Computed values

amorphous In-Ga-O (In:Ga = 2:1) containing one interstitial O₂ molecule, at a site beside a void where it rests at charge 0 as a triplet O2 molecule, with O bonded to Ga at 2.33 Å, and O bonded to In at 2.41 Å; DD-PBE0 (remark: a learned potential made the glass; not checked against measurements, and a related check on crystals missed; one site in one model); (0/-) defect level below the bottom of the conduction band 1.60 eV
glassy LaAlO₃, reaction La-O + H2O → La-OH + H-O of one molecule with one La-O bond, attack at La in 8-fold O coordination, breaking a typical 2.5 Å bond to O, which has 1 Al and 3 La nearest neighbors and bond angles of 92°, 98° and 104° with that bond; r2SCAN+rVV10 (remark: a learned potential made the glass; other bonds change too); ΔZPE of the pre-reaction complex (vs. free molecule + bare glass) 0.11 eV
hexagonal Pd₂Ge (P6̄2m), structure optimized with r2SCAN; LAK + Boltzmann transport with a constant mean free path (remark: not checked against measurements); transverse ordinary magnetoresistance Δρ/ρ0 (three-axis mean, B × mean free path = 100 T·nm) 2.4 %; transverse ordinary magnetoresistance Δρ/ρ0 (three-axis mean, B × mean free path = 1000 T·nm) 55 %; orbital magnetoresistance with field parallel to current (average of three axes, B times mean free path = 100 T nm) 0.73 %; orbital magnetoresistance with field parallel to current (average of three axes, B times mean free path = 1000 T nm) 13 %
gas-phase dissociative ionization e⁻ + AlH(OSiMe3) → AlH + OSiMe3⁺ (rearranged) + 2 e⁻; CCSD(T)//ωB97X-D3(BJ) (remark: not checked against measurements); 0 K thermochemical limit for the reaction 10.34 eV
hexafluorobutadiene adsorbed on hydroxylated monoclinic HfO2(-111), with 2.3 terminal OH and 2.3 bridging OH per nm², coverage 0.76 × 10¹⁴ cm⁻², molecular state; ωB97M-V//r2SCAN+rVV10 (remark: not checked against measurements; a bond of the surface opens); energy of adsorption, negative when adsorption is favorable -1.22 eV
HfCp(NMe2)3 adsorbed on bare Pt(111), coverage 0.94 × 10¹⁴ cm⁻², molecular state; r2SCAN+rVV10; surface deformation energy 1.06 eV; adsorbate contribution to the deformation energy 1.93 eV; interaction energy between the distorted adsorbate and distorted surface -6.28 eV; E_ads,nl (nonlocal dispersion part of the adsorption energy) -1.50 eV
a shorted capacitor of polar (Pca21) Hf0.5Zr0.5O2 (001) between W(110) electrodes, 8 cation planes thick, ordered alloy, bcc W strained to fit the film, single domain, polarization counted from cubic fluorite, with Si in place of all the outermost cations at its top interface, polarized away from the top interface, planes counted from the interface that the polarization points away from; r2SCAN+rVV10 (remark: not checked against measurements; an interface reacted); PDOS of cation plane 7 at the Fermi level 0.0084 per eV per cation; PDOS of cation plane 8 at the Fermi level 0.21 per eV per cation
OH-terminated amorphous SiO₂ (4.1 OH nm⁻²), band of the bend of OH bonded to Si (mixed with the Si-O stretch of OH bonded to Si; motion of the slab's own bonds; the higher in wavenumber of 2 such; one mode per cell) at the reacting site before the step O-H* + SiCl4 → O-SiCl3* + HCl, cell covering 1.5 square nanometres; r2SCAN+rVV10 (remark: such values missed their lab check in r2SCAN+rVV10; one small patch, and a learned potential made the glass; less sure, as it couples to atoms that were held); harmonic wavenumber 868 cm⁻¹
reaction Sc(MeCp)3* → Sc(cyclo[C(CH2)CHCHCHCH])(MeCp)2* + H* on Al/Sc-terminated Al3Sc(111); harmonic transition-state theory on r2SCAN+rVV10//rev-vdW-DF2 (remark: the same calculation in rev-vdW-DF2 missed its lab check on barriers); log10(kf/s⁻¹) at 200 °C 1.5; log10(kf/s⁻¹) at 300 °C 3.6; log10(kf/s⁻¹) at 400 °C 5.0; log10 of the reactive uptake coefficient per gas-surface collision at T = 300 °C -1.6
Ag (Fm-3m), Ta on Ag's site at the coherent twin boundary on (111); PBEsol on r2SCAN geometries (remark: not checked against measurements); ΔE_seg (site adjacent to the fault plane, nearest position, negative = segregation favored) 0.071 eV; segregation energy at the lowest-energy site near the fault (negative = bound) 0.013 eV
amorphous WO₃, OH coverage 4.1 nm⁻² (native WOx model), reaction O-H* + MoO2Br2 → O-MoOBr2(OH)*, cell footprint 1.46 nm², gas pressure set to 10 Pa; transition-state theory on optB88-vdW//r2SCAN+rVV10 (remark: r2SCAN+rVV10 missed its lab check on sticking probabilities; a lower path may exist; includes a surface proton's move; one patch of a glass that a learned potential made; the product can fall back, so it assumes a further step that takes 1 s; with estimated vibrations); common logarithm of the net per-site reaction rate in s⁻¹ at 150 °C, competition from other reactions ignored -6.1; common logarithm of the net per-site reaction rate in s⁻¹ at 250 °C, competition from other reactions ignored -7.7; common logarithm of the net per-site reaction rate in s⁻¹ at 350 °C, competition from other reactions ignored -8.7; common logarithm of the net per-site reaction rate in s⁻¹ at 450 °C, competition from other reactions ignored -9.5
amorphous Al₂O₃ surface at a coverage of 7.2 OH per nm², surface Al atom (bonded to 5 O, and to F of the adsorbate; 3.5 Å below the adsorbate-free surface's top heavy atom) beside reacted XeF2 (split into Xe (with no bond to the surface) and 2 × F (on Al)), surface coverage 0.90 nm⁻²; HSE06 ΔSCF on r2SCAN+rVV10 geometries (remark: its lab check passed, but had no case like this; one small patch, and a learned potential made the glass; the surface is metastable, as it has a lower form; other products may be lower); Al 2p3/2 relative binding energy (substrate line set to zero) -0.06 eV